We ran DFT-HSE06 on Li3Ce3HfS8 [R-3m, No. 166] and found that its theoretical direct band gap is 2.54 eV.

We ran DFT-HSE06 on LiAgSe [Pmn21, No. 31] and found that its theoretical direct band gap is 1.52 eV and its theoretical E_gap with SO coupling is 1.51 eV.

When Zn6VO4(PO4)3 [P1, No. 1] is calculated with DFT-HSE06, the theoretical direct band gap is 5.21 eV and the theoretical E_gap with SO coupling is 5.19 eV.

When K2TaCl6 [I4/mmm, No. 139] is calculated with r²SCAN+rVV10, the theoretical direct band gap is 0.40 eV and the theoretical E_gap with SO coupling is 0.36 eV.

When LaBi2IO8 [Cmmm] is calculated with DFT-HSE06, the theoretical direct band gap is 2.44 eV, the theoretical E_gap with SO coupling is 2.05 eV and the theoretical minimum vertical band gap in the presence of SOC is 2.28 eV.

When Sc2Se3 (Fddd) is measured, the band gap is 2.13 eV. We ran DFT-HSE06 on Sc2Se3 [R-3m, No. 166] and found that its theoretical direct band gap is 2.72 eV and its theoretical E_gap with SO coupling is 2.01 eV.

We ran DFT-HSE06 on C13H13NO4 [P-1, No. 2] and found that its theoretical direct band gap is 3.26 eV and its theoretical E_gap with SO coupling is 3.26 eV.

When Cs3Sr2UTe6 [C2/m, No. 12] is calculated with r²SCAN+rVV10, the theoretical direct band gap is 1.09 eV and the theoretical E_gap with SO coupling is 1.01 eV.

When Pb2CdTeO6 [C2/c, No. 15] is calculated with DFT-r2SCAN, the theoretical direct band gap is 2.94 eV and the theoretical E_gap with SO coupling is 2.45 eV.

We ran DFT-HSE06 on In(NH3)(NH2)F2 [P21/c, No. 14] and found that its theoretical direct band gap is 5.32 eV and its theoretical E_gap with SO coupling is 5.32 eV.

We ran DFT-HSE06 on C6H12CaO12Zn [C2/c, No. 15] and found that its theoretical direct band gap is 6.20 eV and its theoretical E_gap with SO coupling is 6.14 eV.

We ran DFT-HSE06 on Ca10Si3O12(SO4)3F2 [P-6] and found that its theoretical direct band gap is 6.36 eV and its theoretical E_gap with SO coupling is 6.36 eV.